DFT results

We ran HSE06 hybrid DFT on Al3Ni2 [Immm] (+2% biaxial strain in (100), no Poisson relaxation) (remark: doubtful: it relaxed to a cell whose proportions differ from the given one's by over 8%) and found that its electronic density of states near the Fermi level (within about 0.2 eV) is 0.292 states/eV per atom, its strain-induced change in total energy is 9.516 meV per atom and its avg. in-plane stress (+ = tension) is 5.448 GPa.

We ran HISS on W2RhNi [Pmm2] and found that its electronic density of states near the Fermi level (within about 0.2 eV) is 0.465 states/eV per atom and its avg. Fermi velocity vF is 5.933 10⁵ m/s.

We ran r2SCAN meta-GGA on ZrNbGa2Sb2 [P4mm] and found that its electronic density of states near the Fermi level (within about 0.2 eV) is 0.576 states/eV per atom.

When VWB2 [Amm2] (10 GPa) is calculated with AM05, the electronic density of states near the Fermi level (within about 0.2 eV) is 0.421 states/eV per atom and the avg. Fermi velocity vF is 4.978 10⁵ m/s.

When NiSn [P63/mmc] is calculated with SCAN, the electronic density of states near the Fermi level (within about 0.2 eV) is 0.492 states/eV per atom and the avg. Fermi velocity vF is 7.321 10⁵ m/s.

We ran r2SCAN meta-GGA on La3AuZn2 [P4/mmm] and found that its electronic density of states near the Fermi level (within about 0.2 eV) is 0.910 states/eV per atom, its Drude ħω_p (rms average over x, y and z) is 4.056 eV, its ωp (basal plane) is 4.310 eV, its intraband plasma frequency ωp (E ∥ c) is 3.494 eV, its product of resistivity and electron mean free path, averaged over directions is 17.12 10⁻¹⁶ Ω m² and its in-plane ρλ product is 15.31 10⁻¹⁶ Ω m².

When tungsten(V) oxytribromide (WOBr3) [C2/m] (uniaxial strain ∥ [100]: +1%) is calculated with r2SCAN meta-GGA, the electronic density of states near the Fermi level (within about 0.2 eV) is 0.888 states/eV per atom.

When Mn3FeAl4 [P4/mmm] is calculated with AM05, the electronic density of states near the Fermi level (within about 0.2 eV) is 0.797 states/eV per atom, the spin polarization P close to the Fermi level is -48.19 % and the maximum local spin moment is 2.018 μ_B.

When PtNi2Ga [P4/mmm] is calculated with optB88-vdW, the electronic density of states near the Fermi level (within about 0.2 eV) is 0.909 states/eV per atom, the avg. Fermi velocity vF is 2.493 10⁵ m/s, the spin polarization P close to the Fermi level is -35.39 % and the maximum local spin moment is 0.314 μ_B.

When Sc4AsTe3 [Cmmm] is calculated with GGA-PBEsol, the electronic density of states near the Fermi level (within about 0.2 eV) is 0.543 states/eV per atom, the Voigt–Reuss–Hill shear modulus is 40.28 GPa, the Hill-averaged Young's modulus is 102.1 GPa, the polycrystalline Poisson's ratio ν (Hill average) is 0.268, the polycrystalline longitudinal elastic wave velocity vl is 4.741 km s⁻¹ and the transverse wave speed cT in a polycrystalline solid is 2.670 km s⁻¹.

We ran LDA (VWN) on CeIrSi3 [I4mm] and found that its electronic density of states near the Fermi level (within about 0.2 eV) is 1.206 states/eV per atom and its spin polarization P close to the Fermi level is 23.49 %.

When Sr2ZnSi3 [Cm] is calculated with GGA-PBEsol, the electronic density of states near the Fermi level (within about 0.2 eV) is 0.256 states/eV per atom, the Voigt–Reuss–Hill shear modulus is 36.49 GPa, the Hill-averaged Young's modulus is 88.68 GPa, the Drude ħω_p (rms average over x, y and z) is 2.428 eV, the product of resistivity and electron mean free path, averaged over directions is 40.64 10⁻¹⁶ Ω m² and the polycrystalline Poisson's ratio ν (Hill average) is 0.215.

When γ-TiCu (biaxial ε∥ = +2.4%, (100) plane) is calculated with WC, the electronic density of states near the Fermi level (within about 0.2 eV) is 0.633 states/eV per atom and the avg. Fermi velocity vF is 3.823 10⁵ m/s.

When RhPd2In3 [P4/mmm] is calculated with WC, the electronic density of states near the Fermi level (within about 0.2 eV) is 0.470 states/eV per atom.

We ran MS-PBEl on Sc3Se2S2 [C2/m] (+3% biaxial strain in (001), no Poisson relaxation) and found that its electronic density of states near the Fermi level (within about 0.2 eV) is 0.318 states/eV per atom.

When TaPd2 [Immm] (+3.6% biaxial strain in (001), no Poisson relaxation) is calculated with GGA-PBEsol (remark: doubtful: the average over energy may be far from the value at the Fermi level itself, and can even change the other way), the electronic density of states near the Fermi level (within about 0.2 eV) is 0.639 states/eV per atom.